When a Pd substitutional on Zn in zinc oxide (charge +1, spin 3/2, about C3v symmetry, nucleus: Zn with 4 O at 1.96 to 2.01 Å, 3.29 Å from the atom with the most spin, mean of 3 alike) is calculated with DD-PBE0 on HSE06 geometries (remark: the isotropic part lacks core polarization), the isotropic hyperfine coupling constant of ⁶⁷Zn is -1.58 MHz and the ⁶⁷Zn dipolar hyperfine coupling T (A∥ = a_iso + 2T) is -0.25 MHz.